Relaxed structures from a DFT study of a free-standing 1.13 nm thick (11-20) film of MoP (P-6m2); 7 atomic layers, with 5.6 Cl atoms/nm² adsorbed in an ordered layer on the top face

They can include metastable forms, forms that only their symmetry keeps from distorting, and reference structures, such as a clean host or a free molecule. Many lattices were held, and may come from another functional.

A film (1 Cl, 7 Mo and 7 P atoms), relaxed in PBEsol:
15
Lattice="3.1801 0 0 0 5.6048 0 0 0 24.7" pbc="T T F"
P 1.499 1.89 7.425
Mo 3.089 0.095 7.807
P 1.499 4.554 9.121
Mo 3.089 2.693 9.164
P 1.499 1.766 10.74
Mo 3.089 5.515 10.73
Mo 3.089 2.707 12.341
P 1.499 4.583 12.33
P 1.499 1.748 13.932
Mo 3.089 5.504 13.945
Mo 3.089 2.698 15.52
P 1.499 4.555 15.548
Mo 3.089 0.067 16.914
P 1.499 1.86 17.229
Cl 1.5 3.282 18.84

A film (1 Cl, 7 Mo and 7 P atoms), relaxed in PBEsol:
15
Lattice="3.1801 0 0 0 5.6048 0 0 0 24.7" pbc="T T F"
P 1.591 1.949 7.392
Mo 0.001 0.157 7.794
Mo 0.001 2.75 9.136
P 1.591 4.61 9.107
P 1.591 1.822 10.707
Mo 0.001 5.572 10.717
Mo 0.001 2.762 12.305
P 1.591 4.636 12.322
P 1.591 1.814 13.897
Mo 0.001 5.566 13.938
Mo 0.001 2.752 15.466
P 1.591 4.607 15.509
Mo 0.001 0.073 17.014
P 1.591 1.95 17.173
Cl 1.591 4.83 18.655

A film (1 Cl, 7 Mo and 7 P atoms), relaxed in r2SCAN:
15
Lattice="3.1801 0 0 0 5.6048 0 0 0 24.7" pbc="T T F"
P 1.591 1.932 7.341
Mo 0.001 0.128 7.705
Mo 0.001 2.747 9.091
P 1.591 4.619 9.052
P 1.591 1.83 10.683
Mo 0.001 5.575 10.68
Mo 0.001 2.77 12.298
P 1.591 4.651 12.312
P 1.591 1.826 13.908
Mo 0.001 5.571 13.959
Mo 0.001 2.752 15.503
P 1.591 4.614 15.545
Mo 0.001 0.066 17.077
P 1.591 1.942 17.218
Cl 1.591 4.83 18.762

A film (1 Cl, 7 Mo and 7 P atoms, net moment 2.2 μB), relaxed in r2SCAN:
15
Lattice="3.1801 0 0 0 5.6048 0 0 0 24.7" pbc="T T F"
P 1.591 1.947 7.316
Mo 0.001 0.14 7.687
Mo 0.001 2.762 9.081
P 1.591 4.605 9.071
P 1.591 1.823 10.682
Mo 0.001 5.56 10.685
Mo 0.001 2.77 12.297
P 1.591 4.647 12.318
P 1.591 1.827 13.91
Mo 0.001 5.571 13.963
Mo 0.001 2.751 15.506
P 1.591 4.615 15.549
Mo 0.001 0.063 17.08
P 1.591 1.945 17.217
Cl 1.591 4.827 18.77

A film (1 Cl, 7 Mo and 7 P atoms), relaxed in PBEsol:
15
Lattice="3.1801 0 0 0 5.6048 0 0 0 24.7" pbc="T T F"
P 1.625 1.906 7.371
Mo 0.034 0.11 7.746
Mo 0.034 2.713 9.105
P 1.625 4.575 9.067
P 1.625 1.793 10.685
Mo 0.034 5.542 10.672
Mo 0.034 2.728 12.285
P 1.625 4.602 12.277
P 1.625 1.78 13.882
Mo 0.034 5.539 13.889
Mo 0.034 2.743 15.432
P 1.625 4.614 15.495
Mo 0.034 5.596 16.984
P 1.625 1.799 17.071
Cl 0.034 4.482 18.94

A film (1 Cl, 7 Mo and 7 P atoms), relaxed in r2SCAN:
15
Lattice="3.1801 0 0 0 5.6048 0 0 0 24.7" pbc="T T F"
P 1.625 1.899 7.311
Mo 0.034 0.088 7.663
P 1.625 4.583 9.014
Mo 0.034 2.711 9.06
Mo 0.034 5.542 10.637
P 1.625 1.798 10.658
Mo 0.034 2.73 12.278
P 1.625 4.613 12.272
P 1.625 1.787 13.892
Mo 0.034 5.538 13.912
Mo 0.034 2.735 15.464
P 1.625 4.614 15.535
Mo 0.034 5.587 17.047
P 1.625 1.789 17.123
Cl 0.034 4.509 19.037

A film (1 Cl, 7 Mo and 7 P atoms, net moment 1.9 μB), relaxed in r2SCAN:
15
Lattice="3.1801 0 0 0 5.6048 0 0 0 24.7" pbc="T T F"
P 1.625 1.916 7.283
Mo 0.034 0.106 7.653
Mo 0.034 2.727 9.049
P 1.625 4.568 9.034
Mo 0.034 5.524 10.646
P 1.625 1.789 10.655
Mo 0.034 2.729 12.275
P 1.625 4.607 12.28
P 1.625 1.786 13.891
Mo 0.034 5.533 13.916
Mo 0.034 2.734 15.465
P 1.625 4.615 15.541
Mo 0.034 5.587 17.049
P 1.625 1.792 17.123
Cl 0.034 4.51 19.041
